DFT (PBE) predicts that monoclinic CsGeI₃ [P2₁/m] has a mean bond length between the Cs site and its 7 nearest neighbours of 4.086 Å.